Simulation summary

Zr5N6 (C2/m) by r2SCAN → atomic volume 12.9 Å³/atom
As2S3 (P21/c), start: r²SCAN, carriers: holes by G0W0@r2SCAN → G0W0 hole effective mass along the lightest direction 0.39 m_e, G0W0 hole effective mass along the heaviest direction 6.23 m_e, assured DOS mass m_d* for holes from G₀W₀ 1.77 m_e, hole complexity factor (G0W0) 3.0, assured G₀W₀ valence-band complexity factor 3.0
Ti4MgN5 (I4/m) by r2SCAN → mean linear thermal expansion coefficient at 300 K within the full quasi-harmonic approximation (r2SCAN) 8.1 ppm/°C, degree of cancellation of the positive thermal expansivity contribution by negative-γ phonon modes at T = 300 K (r2SCAN meta-GGA) 0.00 %
LaCu5In (Pnnm) by r2SCAN → total magnetic moment per atom 0.00 Bohr magnetons per atom
(10-1)-oriented MgSr2TeO6 surface (C2/m) by r2SCAN → surface formation energy 1.42 J/m^2
(001)-oriented CsPO3 surface (P21/c) by r2SCAN+rVV10 (remark: about 0.5 eV less on a face of like energy) → semilocal EA 0.13 eV, semilocal ionization energy 6.28 eV
Sr4In2N (I41/amd) by r2SCAN, with faces that a learned potential relaxed and DFT didn't → E_form of a 5 nm particle from MLFF-relaxed slabs not re-relaxed in DFT -0.478 eV/atom
Sm2O2Te (I4/mmm) by r2SCAN → E_form -3.23 eV/atom
Ca4MgAu (F-43m) by r2SCAN → compression modulus 29 GPa
(001)-oriented InAu3Mg2Ac3 surface (Amm2) by the study of adsorption in HSE06+D4 (starting from r2SCAN's structures) → adsorption energy E_ads of CO calculated using HSE06 with the D4 dispersion correction -1.34 eV
Mo2FeRbO8 (P-3) by r2SCAN+U+rVV10 → E_form -1.96 eV/atom
(510)-oriented Nb2Ta2Ti surface (C2/m) by r2SCAN (remark: on (510), N next to Ti, H to Nb and Ti) → kinetic barrier to dissociation of surface-bound NH3 with the r2SCAN meta-GGA 0.41 eV, r2SCAN transition-state energy for NH3 dissociation -0.634 eV
TaZn2N3 (Cmc21) by r2SCANh → E_form -0.71 eV/atom
Sr2SiS4 (P21) by r2SCAN → atomic volume 24.8 Å³/atom
Zn2LiRbO3 (P42/mnm) by derived from HSE06, and from the study of self-trapping (r2SCAN+rVV10, with the carrier's self-interaction removed), with any spin-orbit correction → calculated band gap (including any spin-orbit correction) minus the self-trapped hole level depth 2.55 eV
Mn2Pd6B (P4/mmm) by r2SCAN → calculated density 9.67 g/cm^3, formation energy ΔE_cp relative to the most competing phases 66 meV/atom, energy of cohesion 4.52 eV/atom, density of states at the Fermi level 0.20 per eV per atom
Rh5Ge3 (Pbam) by r2SCAN → √⟨v_F²⟩ 2.37 10⁵ m/s, plasma frequency along the a axis 2.67 eV, b-axis plasma frequency 1.97 eV, intraband plasma frequency for c-axis polarisation 2.82 eV
Ca2V3O8 (C2/m) by HSE06 → calculated smallest valence-to-conduction band separation at the same k-point 2.68 eV
In3Y7O2 (I4/mmm) by r2SCAN+rVV10 → E_form -1.44 eV/atom
ordered In0.875Al0.125As (F-43m) by r2SCAN → shear modulus 30 GPa, tensile modulus 78 GPa
(211)-oriented Ti3B2 surface (P4/mbm) by r2SCAN → surface formation energy 2.61 J/m^2
V2Zn2O7 (Fd-3m) by r2SCAN → calculated VBM–CBM gap 1.63 eV
Sc2SeS2 (Immm), neutral S vacancy by r2SCAN → ΔM_tot per vacancy 0.69 μB
Ti2CO (I41/amd) by r2SCAN → compression modulus 239 GPa